First-principles data

CuGaCr<sub>4</sub>Se<sub>8</sub> [F-43m] by r2SCAN meta-GGA (remark: may be too low, without LO-TO splitting) → highest phonon frequency 299 cm-1
BiSc<sub>2</sub>RuO<sub>8</sub> [Cmmm] by r2SCAN meta-GGA → highest phonon frequency 751 cm-1, mean phonon frequency 358 cm-1, Debye temperature of the mean phonon frequency 686 K, widest phonon gap 0 cm-1, zero point energy 66.5 meV/atom, isochoric specific heat at 298 K 0.435 J/(g K)
ZrTiS6 [Pm], at 300 K by r2SCAN+rVV10 → frequency below which heat is carried (50%) 61 cm-1, frequency below which heat is carried (90%) 151 cm-1
aurivilliusite (Hg<sub>2</sub>OI), at 300 K by r2SCAN+rVV10 → median free path (heat carriers) 3.0 nm, median speed (heat carriers) 1.0 km/s, median lifetime (heat carriers) 3.5 ps
LaY<sub>3</sub>V<sub>4</sub>O<sub>16</sub> [C222] by r2SCAN meta-GGA → electronic permittivity 3.96, ionic permittivity 7.67, refractive index 1.99, birefringence 0.194, reflectance below the gap 0.110, electronic polarisability 39.2 Å³ per formula unit
Sr<sub>6</sub>GaN<sub>5</sub> [P6<sub>3</sub>/mcm] by r2SCAN meta-GGA → thermal pressure at 300 K (a) 2.3 MPa/K, thermal pressure at 300 K (b) 2.3 MPa/K, thermal pressure at 300 K (c) 2.4 MPa/K
Rb<sub>2</sub>Pd<sub>3</sub>S<sub>4</sub> [Fmmm], at 600 K by r2SCAN meta-GGA → median speed (heat carriers along the worst direction) 1.0 km/s, median lifetime (heat carriers along the worst direction) 5.4 ps
Ag<sub>2</sub>CuPO<sub>4</sub> [P1], holes by r2SCAN with spin–orbit coupling (remark: The undoped crystal's own electrons and holes change the coefficient by 10 μV/K or more up to 10¹⁹ per cm³ at 600 K and up to 10²⁰ at 900 K, and the second set's often at heavier doping and lower temperature too. Those values, of which some even have their sign reversed, hang on the gap, and on giving electrons and holes the same relaxation time. r2SCAN usually makes a gap too narrow. HSE06 gives these bands a gap of 1.60 eV) → Seebeck coefficient at 900 K (doping 1e+18 per cm³) -270 μV/K, Seebeck coefficient at 900 K (doping 1e+19 per cm³) -9 μV/K, Seebeck coefficient at 900 K (doping 1e+20 per cm³) 384 μV/K, Seebeck coefficient at 900 K (doping 1e+21 per cm³) 209 μV/K